hybrid DFT (HSE06) gives YPd2Zn3 (P6/mmm) a lowest optical-branch frequency at the BZ center (negative for an imaginary mode) of 73.12 1/cm.